First-principles data

rev-vdW-DF2 predicts that TaBr5 adsorbed on Si-terminated TaSi2(10-12) precovered with 17.7 Ta per nm² (surface cell area 1.53 nm²) (remark: the surface itself rearranges; an adsorbed state may be short-lived; it may split as it lands; the layer has a lower arrangement that the search missed) has a nearest-neighbor distance from adsorbate Ta to surface Ta of 2.81 Å, a nearest surface Ta distance from adsorbate Br of 2.55 Å and a longest intra-adsorbate Ta-Br bond length of 2.79 Å.